Formula & Symmetry & System & Method & Static relative permittivity \\
\hline
rhombohedral KBe2BO3F2 & R32, no. 155 & biaxial ε∥ = -0.75%, (10-10) plane & DFT (PBEsol) & 6 \\
Ca3BBiO3 & P63/mmc & on the lattice of Ca3BSbO3 & r²SCAN+D4 & 12 \\